Simulation summary

[LC-ωPBE-D3(BJ)/SMD//B3LYP-D4] aqueous Si(SiH3)3–Cl + H3O⁺ acid hydrolysis reaction (Si–Cl cleavage, cluster model of Si following a halogen etch), explicit solvation by 3 further H2O, 1 mol dm⁻³ etchant, by an associative mechanism (remark: this method missed its lab check; probably too high, as the hydronium must stay beside the bond): G(reactant complex) − G(separated reactants) at 25 °C = 30.8 kJ/mol, Gibbs free energy of the intermediate (adduct) relative to the separated reactants at 25 °C = 65.4 kJ/mol, Gibbs free energy ΔG at 25 °C of the second transition state, in which the Si–Cl bond breaks and H is transferred, referenced to infinitely separated reactants = 81.1 kJ/mol, G(product complex) − G(separated reactants) at 25 °C = 63.8 kJ/mol
[PBE0-D3(BJ)/SMD//B3LYP-D4] the aqueous cleavage of the Al-Sb bond of Al(OH)2(H2O)-SbH2 (a cluster model of AlSb) by HCl, 3 further explicit waters, etchant at 1 mol/L, its parts already together, a path on which the metal first binds the new group (remark: this method missed its lab check; includes the metal's uptake of water; the metal may hold too few waters): G(reactant complex) − G(separated reactants) at 25 °C = -21.2 kJ/mol, relative Gibbs energy of TS1 (Al-Cl formation, 25 °C, separated reactants taken as zero) = -7.8 kJ/mol, ΔG of the first intermediate (bond unbroken, new non-aqua ligand on the metal) vs. separated reactants at 25 °C = -31.7 kJ/mol, relative free energy of TS2 at 25 °C (Al-Sb cleavage, separated reactants taken as zero) = 7.3 kJ/mol, Gibbs energy of the second intermediate relative to the separated reactants (with the bond broken and a new group other than water on the metal, 25 °C) = -11.1 kJ/mol, ΔG‡ for H transfer via TS3 measured from the separated reactants at 25 °C = -10.6 kJ/mol
[r²SCAN-D4/SMD//B3LYP-D4] aqueous cleavage of the Ge-Ge bond of GeH2(GeH3)-GeH3 (a cluster model of germanium) by water (helped by F⁻), adduct-free direct pathway, 1 M etchant, 3 added explicit waters (remark: this method missed its lab check): G(reactant complex) − G(separated reactants) at 25 °C = 25.3 kJ/mol, ΔG of the intermediate vs. separated reactants (bond broken, new group bound to the center, 25 °C) = 137.1 kJ/mol, Gibbs free energy change from the isolated reactants to the second transition state (involving 2 H transfers) at 25 °C = 136.9 kJ/mol, G(product complex) − G(separated reactants) at 25 °C = 50.1 kJ/mol
[r²SCAN-D4/SMD//B3LYP-D4] the aqueous cleavage of the Si-Si bond of Si(OH)F2-SiH3 (a cluster model of silicon) by water, 3 further explicit waters, in pure water, associative path (remark: this method missed its lab check): G(reactant complex) − G(separated reactants) at 25 °C = 7.4 kJ/mol, first transition-state Gibbs energy referenced to infinitely separated reactants (silicon–oxygen bond formation and 2 hydrogen transfers, 25 °C) = 40.1 kJ/mol, Gibbs free energy of the intermediate (adduct) relative to the separated reactants at 25 °C = 22.5 kJ/mol, Gibbs free energy change from the separate reactants to transition state 2 (Si–Si bond rupture with 3 H transfers) at 25 °C = 84.3 kJ/mol, G(product complex) − G(separated reactants) at 25 °C = -106.6 kJ/mol